First-principles data

formula; case; theory; remark; result
5-cation-layer unsupported (011) slab of polar Pmn2_1 HfO2; indexing cell 3.4 Å × 5.1 Å × 3.8 Å, O-to-NH substitution density of 2 per 43 Å² per side; one-shot HSE06 on r2SCAN+rVV10 orbitals and geometries; "not checked against measurements; includes the effect of the field from its faces' net charge; it may have no barrier to the lower form; only metastable"; "excess energy normalised to surface area, averaged over both sides, taking the crystal and free NH3 and H2O at 0 K as zero 2.224 J m⁻²; E_form referenced to monoclinic P21/c bulk and free molecular NH3 and H2O at 0 K 739.1 meV per cation"
unsupported 6-cation-layer ZrO2 (100) slab cleaved from the cubic Fm-3m phase; with 1 adsorbed H2O per face in a 26 Å² surface unit cell; PBEsol on r2SCAN+rVV10 geometries; "not checked against measurements; the film left that phase as it relaxed, and what it became depends on the search"; "slab energy in excess of the bulk crystal and free H2O at 0 K, divided by the total area of both surfaces 0.043 J m⁻²; formation energy relative to monoclinic P21/c bulk and gas-phase H2O at 0 K 155.0 meV per cation"
a free-standing (110) film of 7 cation layers cut from tetragonal (P42/nmc) Hf0.5Zr0.5O2; indexed on a 3.6 × 3.6 × 5.2 Å cell, Hf and Zr in alternate planes, bare; HSE06 on r2SCAN+rVV10 geometries; "not checked against measurements; the film left that phase as it relaxed, and what it became depends on the search"; "slab energy in excess of the bulk crystal divided by the total area of both surfaces 1.003 J m⁻²; magnitude of the vacuum-level step across the film 0.07 eV"
unsupported (0001) nanosheet of 6 cation layers taken from the wurtzite polymorph of GaN (P6_3mc); 2×2 supercell, 4 NH2⁻ adsorbed on the positive surface and as many H⁺ on the negative surface per 35 Å² cell; r2SCAN on r2SCAN+rVV10 geometries; "not checked against measurements; unsure, as the film's gap is nearly or fully closed in r2SCAN+rVV10; includes the effect of the field from its faces' net charge"; "slab energy in excess of the bulk crystal and free NH3 at 0 K, divided by the total area of both surfaces 0.620 J m⁻²; energy above the bulk hexagonal wurtzite phase (P63mc) plus free NH3 at 0 K 113.3 meV per cation; reaction energy relative to the bare film per pair of charges added to the surfaces, with uptake of NH3 (negative if favorable) -2.934 eV"